AcCrPoO6 (space group P-31c) by r2SCAN shifted to the HSE06 gap -> RI at 589 nm (polarization ⊥ c) 3.17, index of refraction for c-polarized light (589 nm) 2.14
KIn5S8 (space group C2/m) by HSE06 hybrid DFT -> computed minimum direct band gap 2.40 eV, computed band-gap energy (incl. SOC) 2.33 eV